Crystal  Symmetry  Case  Method  Surface energy [J/m²]
K2TlIn3O6  C2/m  (10-1) surface  DFT-r2SCAN  0.53